First-principles data

r2SCAN+rVV10 predicts that MoO2Cl2 adsorbed on a full inhibitor layer of aniline (bound by aniline → C6H6N* + ½ H2; 3.5 per nm²), less one molecule per cell, on W(110) with a (2×1) array of threefold-coordinated O adatoms at a coverage of 0.5 ML (1.70 nm² cell) has a minimum O(molecule)–W(surface) distance of 2.04 angstrom, a height of the precursor Mo atom above the topmost heavy atom of the undisturbed layer of -2.4 angstrom and a net Bader charge on the adsorbed molecule of -1.06 e. r2SCAN+rVV10 gives MoO2Cl2 adsorbed on a full inhibitor layer of trimethoxy(propyl)silane (bound by Si(nPr)(OMe)3 + H* → SiC5H13O2* + CH4O; 2.0 per nm²), less one molecule per cell, on amorphous WO3 with an OH density of 4.1 nm⁻², as a model of native W oxide (1.46 nm² cell) (remark: one patch of a glass that a learned potential made) a minimum O(molecule)–W(surface) distance of 2.22 angstrom, a minimum Mo(molecule)–O(surface) distance of 2.13 angstrom, a height of the precursor Mo atom above the topmost heavy atom of the undisturbed layer of -2.4 angstrom and a net Bader charge on the adsorbed molecule of -0.07 e. r2SCAN+rVV10 predicts that MoO2Cl2 adsorbed on a full inhibitor layer of (dimethylamino)trimethylsilane (bound by SiMe3(NMe2) → SiC4H12N* + CH3*; 1.1 per nm²) on bare W-terminated (0001) WC (0.88 nm² cell) has a minimum O(molecule)–W(surface) distance of 2.05 angstrom, a height of the precursor Mo atom above the topmost heavy atom of the undisturbed layer of -1.0 angstrom and a net Bader charge on the adsorbed molecule of -1.87 e.